Ge$_2$Si$_3$C$_3$Sn$_2$ (space group R3m), (0001) plane strained biaxially by -1% by PBEsol → volume 16.4 Å³ per atom
HfTiN (space group Pmn21), +2.4% biaxial strain in the (010) plane, other dimensions held by PBEsol → mean distance to the closest neighbouring atom 2.155 angstrom, minimum first-shell coordination distance d$_{min}$ of Hf 2.221 angstrom, distance from Hf to its farthest first-shell neighbor 2.236 angstrom
TaSbS$_5$ (space group I4mm) by PBEsol → calculated density 3.330 g/cm³, mean distance to the closest neighbouring atom 2.352 angstrom, a 6.060 angstrom, c-axis lattice parameter 12.58 angstrom, average of the 2 shortest interatomic distances from the S site 2.570 angstrom
Ge$_3$Si (space group P-4m2), (100) plane strained biaxially by -1% by r2SCAN → theoretical E$_g$ (direct) 0.737 eV
SiGeO$_4$ (space group P2$_1$/c) by r2SCAN → a 5.105 angstrom, length of lattice vector b 4.308 angstrom, c-axis lattice parameter 5.105 angstrom, calculated density 5.334 g/cm³, mean distance to the closest neighbouring atom 1.783 angstrom, conventional unit cell angle β 114.0 deg
MnFeCoNi (space group P2/m), -2.25% (001) biaxial strain, out-of-plane dimension fixed by PBE → magnetization M 1.09 μB per atom [observed: unstrained MnFeCoNi (fcc, Fm-3m): saturation moment per atom 0.19 μB (as-cast, not at 0 K)]
Sc$_3$SbSeTe$_5$ (space group Cm) by PET-OMAD-S (machine-learned potential) → formation energy -0.96 eV/atom
PdCoSi$_4$ (space group P4/mmm), +2.25% (001) biaxial strain, out-of-plane dimension fixed by PBEsol → theoretical band gap 0.00 eV
lead metatantalate (space group Pnma), under uniaxial strain of +0.8% in the [001] direction by PBEsol (remark: doubtful) → reciprocal of the direction-averaged inverse hole effective mass 0.925 m₀
Mn$_6$AgGe$_4$ (space group R-3m) by PBE → largest on-site spin moment 2.460 μ_B
monoclinic potassium hexachlorostannate by rSCAN → theoretical band gap 3.34 eV
Sc$_2$InGaY$_2$N$_6$ (space group C2) by PBE (remark: doubtful: it includes the strain energy of another functional's geometry) → formation energy -1.08 eV/atom